First-principles data

1. Lu2GeBr2 (R-3m): r²SCAN+rVV10 hole effective mass in the ab plane 0.62 m₀, hole effective mass along the c axis 17 m₀
2. C16H16N2O4S (#4): r²SCAN+rVV10 hole effective mass along a 2.9 m₀, effective hole mass parallel to b 4.5 m₀
3. Rb2S2 (Immm): r²SCAN+rVV10 hole effective mass along a 1.6 m₀, effective hole mass parallel to b 3.0 m₀, hole effective mass along the c axis 3.4 m₀
4. NaHgBr3 (#2): r²SCAN+rVV10 effective mass of holes at 22° to the bc-plane normal 1.6 m₀, effective hole mass along a direction 16 degrees from the crystallographic b axis 2.9 m₀, effective mass of holes in a direction inclined at 19° to [10−1] 7.5 m₀
5. Ba2Ce2O5 (#12): r²SCAN+U effective hole mass parallel to b 20 m₀
6. RbKCdO2 (#107): DFT (r2SCAN) hole effective mass in the ab plane 2.6 m₀, hole effective mass along the c axis 7.3 m₀
7. La6TcBr10 (#2): r²SCAN+rVV10 effective hole mass along a direction tilted 9° from the c axis 15 m₀, effective mass of holes in a direction inclined at 15° to [1−10] 40 m₀
8. C17H16HgO2S2 (P21): r²SCAN+rVV10 effective hole mass parallel to b 8.3 m₀, hole effective mass along a 24 m₀
9. K2CdSbH (P21/m): r²SCAN+rVV10 effective hole mass parallel to b 0.16 m₀, m* of holes at 7° from the a-axis 29 m₀
10. Li4Br3Cl (Pmn21): DFT (r2SCAN) hole effective mass along the c axis 2.0 m₀, hole effective mass along a 4.0 m₀, effective hole mass parallel to b 6.5 m₀
11. Ce(AsO4)Cl (#12): DFT (r2SCAN) hole effective mass along the c axis 0.66 m₀
12. CeOBr2 (P21/m): r²SCAN+rVV10 m* of holes at 14° from the a-axis 1.6 m₀, effective mass of holes at 14° to the ab-plane normal 3.9 m₀, effective hole mass parallel to b 6.4 m₀
13. C30H30Gd2N2O16 (#2): r²SCAN+rVV10 effective mass of holes in a direction inclined at 5° to [01−1] 5.7 m₀, effective mass of holes in a direction inclined at 8° to [011] 34 m₀
14. Rb2TiW3O12 (#5): DFT (r2SCAN) m* of holes at 11° from the a-axis 1.8 m₀, effective hole mass parallel to b 6.2 m₀, effective mass of holes at 11° to the ab-plane normal 7.2 m₀
15. CsCeCrO4 (#74): r²SCAN+U effective hole mass parallel to b 2.9 m₀, hole effective mass along a 3.3 m₀, hole effective mass along the c axis 4.3 m₀
16. IrF4 (Fdd2): DFT (r2SCAN) effective hole mass parallel to b 4.5 m₀, hole effective mass along a 8.8 m₀
17. CsSc2Cl7 (P21/m): r²SCAN+rVV10 hole effective mass along a 4.8 m₀, hole effective mass along the c axis 12 m₀, effective hole mass parallel to b 48 m₀
18. KSrP (Pnma): r²SCAN+rVV10 effective hole mass parallel to b 4.7 m₀, hole effective mass along a 6.1 m₀, hole effective mass along the c axis 7.6 m₀
19. Cs2Ca2BiAs (#99): r²SCAN+rVV10 hole effective mass in the ab plane 1.6 m₀, hole effective mass along the c axis 22 m₀
20. BaZnF4 (#62): DFT (r2SCAN) hole effective mass along a 3.2 m₀, effective hole mass parallel to b 4.9 m₀, hole effective mass along the c axis 35 m₀
21. BiInS2 (#160): r²SCAN+rVV10 hole effective mass in the ab plane 0.57 m₀, hole effective mass along the c axis 0.30 m₀
22. C18H14Cl2N2Pd (C2/c): r²SCAN+rVV10 hole effective mass along the c axis 6.7 m₀
23. Re2O5(SO4)2 (#32): r²SCAN+rVV10 effective hole mass parallel to b 4.6 m₀, hole effective mass along the c axis 6.1 m₀
24. SiSe2 (P21/c): r²SCAN+rVV10 effective hole mass along a direction tilted 2° from the c axis 3.3 m₀, effective hole mass parallel to b 4.7 m₀, effective mass of holes at 2° to the bc-plane normal 6.1 m₀
25. KMgSbTe3 (#11): r²SCAN+rVV10 effective hole mass parallel to b 0.26 m₀, effective mass of holes at 7° to the bc-plane normal 1.5 m₀, effective hole mass along a direction tilted 7° from the c axis 7.0 m₀
26. C10H20N2O6 (#14): r²SCAN+rVV10 effective hole mass parallel to b 48 m₀
27. LaCeO2Se (#156): DFT (r2SCAN) hole effective mass in the ab plane 31 m₀
28. NiSc2NpO8 (C2/m): r²SCAN+U effective hole mass parallel to b 2.2 m₀, effective mass of holes at 22° to the ab-plane normal 2.3 m₀, effective mass of holes in a direction inclined at 18° to [10−1] 15 m₀
29. Al2(SeO4)3 (#148): DFT (r2SCAN) hole effective mass in the ab plane 15 m₀, hole effective mass along the c axis 8.6 m₀
30. RhF3 (Cmc21): DFT (r2SCAN) hole effective mass along a 2.4 m₀, hole effective mass along the c axis 7.4 m₀, effective hole mass parallel to b 12 m₀
31. FrMnVF6 (#74): r²SCAN+U hole effective mass along the c axis 5.0 m₀, hole effective mass along a 9.5 m₀, effective hole mass parallel to b 9.7 m₀
32. langasite-type La3Ga5SnO14: DFT (r2SCAN) hole effective mass in the ab plane 3.6 m₀, hole effective mass along the c axis 9.8 m₀